Simulation summary

With harmonic transition-state theory on RPBE//rev-vdW-DF2, we obtain for ring ligand loss from adsorbed Ni(cyclo[CCHCHCHCH]) to give Ni* and cyclo[CCHCHCHCH]* on the Al termination of NiAl(100) (remark: the saddle has no imaginary mode on a rigid slab) a lg(k_fwd/s⁻¹) at 200 °C of 9.5, a lg(k_fwd/s⁻¹) at 300 °C of 10.2, a lg(k_fwd/s⁻¹) at 400 °C of 10.7 and a log10 of the backward rate constant in site⁻¹ s⁻¹ at 300 °C and unit coverages of 9.4.

With harmonic transition-state theory on RPBE//rev-vdW-DF2, we obtain for the reaction Ir(C2H4)2(acac)* → Ir(C2H4)(acac)* + C2H4* on Ir(111) precovered with 2.5 acac per nm² (1.61 nm² cell, acac: acetylacetonate) (remark: the barrier may be far too high, as the path may not begin at the reactant's lowest pose; may be too fast, as any rise to the separated fragments isn't counted; the reactant is unbound in this method, so this means little) a lg(k_fwd/s⁻¹) at 200 °C of -37.0, a lg(k_fwd/s⁻¹) at 300 °C of -28.7 and a lg(k_fwd/s⁻¹) at 400 °C of -22.9.

Calculations on the reaction Ru(tmm)(CO)3* → Ru(CH2C(CH)CH2)(CO)3* + H* on Ru(0001) precovered with 7.5 CO per nm² (1.59 nm² cell, tmm: trimethylenemethane) with harmonic transition-state theory on rev-vdW-DF2 (remark: this method missed its lab check on clean surfaces' barriers; may be too fast, as any rise to the separated fragments isn't counted) yield a lg(k_fwd/s⁻¹) at 200 °C of 9.9, a lg(k_fwd/s⁻¹) at 300 °C of 10.5, a lg(k_fwd/s⁻¹) at 400 °C of 10.9 and a log10 of the reactive sticking coefficient at 300 °C, neglecting site blocking by the layer of 0.0.

With harmonic transition-state theory on r2SCAN+rVV10//rev-vdW-DF2, we obtain for dissociation of adsorbed SiCl4 into SiCl3* and Cl* on the Ni/Si-terminated (111) surface of NiSi at a Cp precoverage of 1.9 nm⁻² (1.54 nm² surface supercell) (remark: the same calculation in rev-vdW-DF2 missed its lab check on clean surfaces' barriers; the saddle is mainly another motion than the bond's breaking; may be too fast, as any rise to the separated fragments isn't counted) a lg(k_fwd/s⁻¹) at 200 °C of 7.4, a lg(k_fwd/s⁻¹) at 300 °C of 8.2, a lg(k_fwd/s⁻¹) at 400 °C of 8.9 and a log10 of the reactive sticking coefficient at 300 °C, neglecting site blocking by the layer of -3.5.

With harmonic transition-state theory on r2SCAN+rVV10//rev-vdW-DF2, we obtain for the reaction Zr(N(CH3)2)3(Cp)* → Zr(CH3NCH2)(N(CH3)2)2(Cp)* + H* on Si-terminated ZrSi2(021) (axes c < a < b) (remark: the same calculation in rev-vdW-DF2 missed its lab check on barriers; no saddle was found on the path) a lg(k_fwd/s⁻¹) at 200 °C of 5.4, a lg(k_fwd/s⁻¹) at 300 °C of 6.9, a lg(k_fwd/s⁻¹) at 400 °C of 8.0, a log10 of the backward rate constant in site⁻¹ s⁻¹ at 300 °C and unit coverages of -2.2 and a log10 of the reactive uptake coefficient per gas-surface collision at T = 300 °C of -1.2.

Calculations on the reaction Si2Cl6* → SiCl2SiCl3* + Cl* on Si-terminated CoSi2(111) precovered with 0.7 iPr-dad per nm² (1.49 nm² cell, iPr-dad: 1,4-diisopropyl-1,4-diazabutadiene) with harmonic transition-state theory on r2SCAN+rVV10//rev-vdW-DF2 (remark: the same calculation in rev-vdW-DF2 missed its lab check on clean surfaces' barriers; may be too fast, as any rise to the separated fragments isn't counted) yield a lg(k_fwd/s⁻¹) at 200 °C of 1.2, a lg(k_fwd/s⁻¹) at 300 °C of 3.1, a lg(k_fwd/s⁻¹) at 400 °C of 4.4 and a log10 of the reactive sticking coefficient at 300 °C, neglecting site blocking by the layer of -8.1.

With harmonic transition-state theory on optB88-vdW//rev-vdW-DF2, we obtain for Rh(CH2CHCH2)(CO)2(a) → Rh(CH2CHCH)(CO)2(a) + H(a) on the Rh(111) surface with a preadsorbed oxygen density of 7.9 atoms/nm² (1.01 nm² surface supercell) (remark: the same calculation in rev-vdW-DF2 missed its lab check on clean surfaces' barriers; the layer rearranges into a higher form than its reference, and a lower one may exist; the barrier may be too high, as the path starts above the reactants' lowest state; the search may have missed a lower arrangement of the layer; may be too fast, as any rise to the separated fragments isn't counted) a lg(k_fwd/s⁻¹) at 200 °C of -3.2, a lg(k_fwd/s⁻¹) at 300 °C of -0.3 and a lg(k_fwd/s⁻¹) at 400 °C of 1.7.

Calculations on scission of surface-bound CCN into surface-bound CN and a carbon adatom on Pt(111) with harmonic transition-state theory on rev-vdW-DF2 (remark: this method missed its lab check on barriers) yield a lg(k_fwd/s⁻¹) at 200 °C of -1.5, a lg(k_fwd/s⁻¹) at 300 °C of 1.0, a lg(k_fwd/s⁻¹) at 400 °C of 2.8 and a log10 of the backward rate constant in site⁻¹ s⁻¹ at 300 °C and unit coverages of 3.7.

Calculations on the reaction Al(Me-amd)(C2H5)2* → Al(Me-amd)(C2H5)* + C2H5* on Al/Cu-terminated η2-CuAl(001) (axes b < c < a) (Me-amd: N,N'-dimethylacetamidinate) with harmonic transition-state theory on rev-vdW-DF2 (remark: this method missed its lab check on barriers; no saddle was found on the path) yield a lg(k_fwd/s⁻¹) at 200 °C of 10.8, a lg(k_fwd/s⁻¹) at 300 °C of 11.5, a lg(k_fwd/s⁻¹) at 400 °C of 12.0, a log10 of the backward rate constant in site⁻¹ s⁻¹ at 300 °C and unit coverages of 2.2 and a log10 of the reactive uptake coefficient per gas-surface collision at T = 300 °C of 0.0.

Calculations on the reaction Co(tmeda)(C2H5)Cl* → Co(tmeda)Cl* + C2H5* on Co(0001) (tmeda: tetramethylethylenediamine) with harmonic transition-state theory on optB88-vdW//rev-vdW-DF2 (remark: the same calculation in rev-vdW-DF2 missed its lab check on barriers; the path may rise further; the barrier may be far too high, as the path may not begin at the reactant's lowest pose; only an estimate, as no saddle converged) yield a lg(k_fwd/s⁻¹) at 200 °C of 1.3, a lg(k_fwd/s⁻¹) at 300 °C of 3.0 and a lg(k_fwd/s⁻¹) at 400 °C of 4.2.

With harmonic transition-state theory on r2SCAN+rVV10//rev-vdW-DF2, we obtain for the reaction RuCp2* → Ru(Cp)* + (Cp)* on Al-terminated RuAl(100) precovered with 2.5 (Cp) per nm² (1.61 nm² surface supercell) (remark: the same calculation in rev-vdW-DF2 missed its lab check on clean surfaces' barriers; only an estimate, as no saddle converged; may be too fast, as any rise to the separated fragments isn't counted) a lg(k_fwd/s⁻¹) at 200 °C of -19.1, a lg(k_fwd/s⁻¹) at 300 °C of -13.7, a lg(k_fwd/s⁻¹) at 400 °C of -9.9 and a log10 of the reactive sticking coefficient at 300 °C, neglecting site blocking by the layer of -24.1.

With harmonic transition-state theory on r2SCAN+rVV10//rev-vdW-DF2, we obtain for MoO2I2(ads) → MoOI2(ads) + O(ads) on tetragonal MoSi2(110) (Mo/Si termination) (remark: the same calculation in rev-vdW-DF2 missed its lab check on barriers; it probably has a faster way to split; no saddle, as the path falls straight to the products) a lg(k_fwd/s⁻¹) at 200 °C of 13.0, a lg(k_fwd/s⁻¹) at 300 °C of 13.0, a lg(k_fwd/s⁻¹) at 400 °C of 12.8, a log10 of the backward rate constant in site⁻¹ s⁻¹ at 300 °C and unit coverages of 9.2 and a log10 of the reactive uptake coefficient per gas-surface collision at T = 300 °C of 0.0.